Within r2SCAN+rVV10, a top Zn atom (originally bonded to 5 F) carrying 1 PMe3 on ZnF2(110) (1.65 nm² cell) is found to have a Zn Bader charge of 1.33 e, a total Bader charge of the ligands of 0.35 e, an outward atomic displacement of Zn of 0.27 Å, a length of the shortest bond between Zn and a surface atom of 2.08 Å and a number of bonds anchoring the zinc atom to the surface that remain of 5.
A top Zn atom (originally bonded to 4 F and 1 O) carrying 1 CH3COO (the surface has 1 F fewer) on fluorinated wurtzite ZnO(10-10), with 11.9 F per nm² (1.34 nm² cell) was studied in r2SCAN+rVV10 (remark: the surface is metastable, as it has a lower form), where its Zn Bader charge equals 1.43 e, its total Bader charge of the ligands equals -0.65 e, its outward atomic displacement of Zn equals 0.07 Å, its length of the shortest bond between Zn and a surface atom equals 1.94 Å and its number of bonds anchoring the zinc atom to the surface that remain equals 4.
A zinc interstitial defect in cubic Sc₂O₃ (space group Ia-3) was studied in DFT-r2SCAN, where its zinc Bader net charge at a total defect charge of +2 equals 1.24 e, its zinc Bader net charge at a total defect charge of 0 equals 0.36 e and its zinc Bader net charge at a total defect charge of -2 equals -0.42 e.
A zinc atom occupying a silicon lattice site in 4H-SiC (at the 2b Wyckoff position with 4 C nearest neighbours, average distance 1.89 Å) was studied in DFT-r2SCAN, where its zinc Bader net charge at a total defect charge of -1 equals 0.87 e and its zinc Bader net charge at a total defect charge of -2 equals 0.86 e.
Within DFT-r2SCAN, a zinc atom occupying a gallium lattice site in CuAu-I Ga₀.₅Al₀.₅As (ordered alloy) is found to have a zinc Bader net charge at a total defect charge of -1 of 0.59 e.
A zinc interstitial defect in alpha-Si₃N₄ (space group P31c) was studied in DFT-r2SCAN, where its zinc Bader net charge at a total defect charge of +2 equals 1.21 e, its zinc Bader net charge at a total defect charge of +1 equals 0.66 e and its zinc Bader net charge at a total defect charge of 0 equals 0.10 e.
Within DFT-r2SCAN, Zn on C's site in C (space group Fd-3m) (remark: this charge state isn't settled) is found to have a zinc Bader net charge at a total defect charge of +1 of 0.94 e.
A top Zn atom (originally bonded to 4 Cl) carrying 1 NMe3 on δ-ZnCl₂ cut to expose its (100) plane (lateral cell area of 1.82 nm²) was studied in r2SCAN+rVV10, where its Zn Bader charge equals 1.22 e, its total Bader charge of the ligands equals 0.14 e, its outward atomic displacement of Zn equals 0.69 Å, its length of the shortest bond between Zn and a surface atom equals 2.33 Å and its number of bonds anchoring the zinc atom to the surface that remain equals 4.